Na2SiO3 (sodium metasilicate) (space group Cmc2_1), +1% isotropic strain within the (010) plane by PBEsol → maximum first-shell bond length around oxygen 1.695 Å, lattice strain perpendicular to the (010) planes -0.817 %
TiVO4 (space group P2_1/c), -1.6% axial strain in the [100] direction by PBE → maximum first-shell bond length around oxygen 1.984 Å, mean transverse strain ε_trans 0.551 %
K6Si2O7 (space group P2_1/c), +1.5% isotropic strain within the (100) plane by r2SCAN → maximum first-shell bond length around oxygen 1.687 Å, lattice strain perpendicular to the (100) planes -1.243 %
Ba3HfZr2O9 (space group Cmmm), +0.5% isotropic strain within the (001) plane by PBE → maximum first-shell bond length around oxygen 2.133 Å, lattice strain perpendicular to the (001) planes -0.265 %
WIr3O8 (space group C2/m), -0.75% isotropic strain within the (100) plane by PBEsol → maximum first-shell bond length around oxygen 2.043 Å
monoclinic InGaO3 (space group C2/m), +0.8% biaxial strain in the (001) plane by PBEsol → maximum first-shell bond length around oxygen 1.880 Å, lattice strain perpendicular to the (001) planes -0.558 %
Ge2N2O (space group Cmc2_1), +2.4% isotropic strain within the (100) plane by PBE → maximum first-shell bond length around oxygen 1.793 Å, lattice strain perpendicular to the (100) planes -1.073 %
PbZrO3 (lead zirconium oxide) (space group Amm2), -0.5% isotropic strain within the (010) plane by PBEsol → maximum first-shell bond length around oxygen 2.200 Å, lattice strain perpendicular to the (010) planes 0.401 %
KNbO3 (space group Amm2), -1.5% biaxial strain in the (100) plane by PBEsol → maximum first-shell bond length around oxygen 1.999 Å, lattice strain perpendicular to the (100) planes 0.730 %
SnSO4 (space group Pnma), at 3 GPa by rVV10 → maximum first-shell bond length around oxygen 1.513 Å, (V − V_0)/V_0 -6.546 %
Hf2TiVO8 (space group Cm), -2.25% uniaxial strain along [001] by r2SCAN → maximum first-shell bond length around oxygen 2.512 Å, mean transverse strain ε_trans 0.726 %
SnGe2SiO8 (space group C2/m), +0.5% axial strain in the [001] direction by PBEsol → maximum first-shell bond length around oxygen 2.037 Å, mean transverse strain ε_trans -0.167 %
Cu3In2AlO6 (space group C2/m), -1% axial strain in the [100] direction by PBEsol → maximum first-shell bond length around oxygen 2.177 Å, mean transverse strain ε_trans 0.396 %
TiSnO4 (space group Pnc2) by PBE → maximum first-shell bond length around oxygen 2.236 Å
Hf2ZrTiO8 (space group Pm), -0.8% isotropic strain within the (001) plane by PBEsol → maximum first-shell bond length around oxygen 2.431 Å, lattice strain perpendicular to the (001) planes 0.689 %
YLuTa2O8 (space group P2), P = 1.5 GPa by PBEsol → maximum first-shell bond length around oxygen 1.980 Å, (V − V_0)/V_0 -0.992 %